Calculated properties

At the r²SCAN level, Cs₂LiAl₃F₁₂ in R3̄m, No. 166 shows a highest lattice vibrational frequency of 791 cm-1, an ω_LO,max at Γ of 785 cm-1, an arithmetic mean of the phonon frequencies of 319 cm-1, a Debye temperature from the mean lattice vibrational frequency of 613 K, a maximum phonon gap of 18 cm-1 and a zero-point energy correction of 59.4 meV per atom. At the r²SCAN level, the F 1s core level of alpha-CaAlF5 in C2/c (reference: LiF, in space group 225) shows a binding energy shift ΔE_B of 0.65 eV, an initial-state component of the XPS chemical shift of 0.60 eV and a final-state screening contribution to the chemical shift of 0.04 eV. According to r²SCAN, CuScS2 in C2/m (at 600 K) has a frequency ω at which the normalized cumulative κ_L of 100 nm grains reaches 50% of 54 cm-1 and a frequency ω at which the normalized cumulative κ_L of 100 nm grains reaches 90% of 162 cm-1. At the HSE06+SOC level, positive charge carriers (holes) in TaFeP in Pnma, No. 62 shows a S at carrier concentration 1e+18 cm⁻³ and T = 600 K of -7 μV K⁻¹, a S at carrier concentration 1e+19 cm⁻³ and T = 600 K of -7 μV K⁻¹, a S at carrier concentration 1e+20 cm⁻³ and T = 600 K of -7 μV K⁻¹ and a S at carrier concentration 1e+21 cm⁻³ and T = 600 K of -5 μV K⁻¹. At the r2SCAN+rVV10 level, AgAlGeSe₄ in I4̄, No. 82 shows a dω_max/dP of 5.1 cm-1/GPa, a Grüneisen parameter of the highest-frequency mode of 0.55, a lowest mode Grüneisen parameter γ_i, excluding modes below 50 cm-1 of 0.1 and a bulk modulus of 39 GPa. At the r2SCAN+rVV10 level, Mg₄Se₃S in Pmn2₁, No. 31 (remark: without LO-TO splitting) shows a maximum zone-center phonon frequency (no LO-TO splitting) of 343 cm-1. At the r2SCAN and r2SCAN+rVV10 level, Ag₂SiTe₃ in Cc, No. 9 shows a max. EO coefficient r_ij of 14.4 pm/V, a maximum n³r of 522 pm/V and a maximum n³r/ε with ε along the applied field of 41.4 pm/V. At the r2SCAN+rVV10 level, InS in C2/m, No. 12 (at a temperature of 300 K) shows a Λ_median of heat-carrying phonons of 38 nm, a median group velocity of heat-carrying phonons of 2.2 km s⁻¹ and a thermal-conductivity-weighted median phonon lifetime of 16 ps.